| Crystal | Space group | Method | Result |
|---|---|---|---|
| CaAgAs | Pnma | r²SCAN | elastic stiffness C11 116 GPa; elastic stiffness C12 34.9 GPa; elastic stiffness C13 34.9 GPa; elastic stiffness C22 126 GPa; elastic stiffness C23 48.8 GPa; elastic stiffness C33 116 GPa |
| CaCu3O4 | Pm-3n, no. 223 | r²SCAN | elastic stiffness C11 325 GPa; elastic stiffness C12 89.9 GPa; elastic stiffness C44 49.7 GPa |